According to r²SCAN, ordered Zr0.25Hf0.75C (Pmmm, #47) (same cell size and shape as ZrNb3C4) has a calculated band gap of 0.00 eV. At the HSE06 level, InGa5As3Sb3 (P3m1) (+1.6% biaxial strain in the (0001) plane) shows a calculated band gap of 0.19 eV. At the r²SCAN level, ZnGa2SiN4 (I-42m) shows a calculated band gap of 3.00 eV. According to HSE06, Sr2AuSb (I4/mmm, #139) has a calculated band gap of 0.87 eV. According to HSE06, NbV3C4 (Pmmm, #47) has a calculated band gap of 0.00 eV. According to HISS, ordered Ti3Mo0.5W0.5Co2 (I4/mmm, #139) has a calculated band gap of 0.00 eV. According to PBE0, RbNCO (R3m, #160) has a calculated band gap of 6.37 eV. According to PBEsol+D3(BJ), ordered ZnSe0.4Te0.6 (I-4m2, #119) has a calculated band gap of 1.17 eV. At the HSE06+D3 level, LuScTe2BrCl (Pmm2, #25) (ε_biax = +1.5% in the (001) plane) shows a calculated band gap of 1.48 eV. According to PBEsol+DMFT, HfTaNbRu3 (P4mm, #99) has a calculated band gap of 0.00 eV. According to HSE06, Ca2CuAuO4 (P4/mmm, #123) has a calculated band gap of 0.00 eV. At the HSE06 level, W2TaMo3 (Cmm2, #35) shows a calculated band gap of 0.00 eV.